Computed values

Compound	Space group	Case	Theory	Remark	Result
BiInSe2	C2/m	hole carriers	r2SCAN+SOC	The undoped crystal's own electrons and holes change the coefficient by 10 μV/K or more up to 10²⁰ per cm³ at 300 K, up to 10²⁰ at 600 K and up to 10²⁰ at 900 K, and the second set's often at heavier doping and lower temperature too. Those values hang on the overlap, and on giving electrons and holes the same relaxation time. r2SCAN can close a real gap. HSE06 gives these bands no gap	maximum PF/τ at 300 K 1.9 ×10¹⁰ W/(m K² s); maximum PF/τ at 600 K 4.9 ×10¹⁰ W/(m K² s); maximum PF/τ at 900 K 6.5 ×10¹⁰ W/(m K² s)
Cu2BeGeS4	I-42m	electrons in the conduction band	HSE06+SOC	-	(PF/τ)_max (300 K, abs(S) ≥ 100 μV/K) 7.4 ×10¹⁰ W/(m K² s)